| Formula | Case | Functional | Remark | Change in the cell's dipole moment on adsorption (positive if its positive end points outward) [e Å] | Zero-point correction to the adsorption energy [eV] | Harmonic entropy of adsorption (250 °C, 1 bar) [J/(mol K)] |
|---|---|---|---|---|---|---|
| a-SiO2 with an OH site density of 4.1 sites/nm² | ethanethiol adsorbed, simulation cell cross-section 1.45 nm² | r2SCAN+rVV10 | one patch of a glass that a learned potential made; the slab has a lower form | -0.10 | 0.03 | -150 |
| amorphous Si3N4, surface groups: 4.3 NH2/nm² + 4.3 NH/nm² | H2 adsorbed on a full inhibitor layer of acetylacetone (enol) (bound by Hacac + NH2* → C5H7O2* + NH3; 3.4 per nm²), simulation cell cross-section 1.16 nm² | r2SCAN+rVV10 | one patch of a glass that a learned potential made; the slab has a lower form | -0.01 | 0.06 | -73 |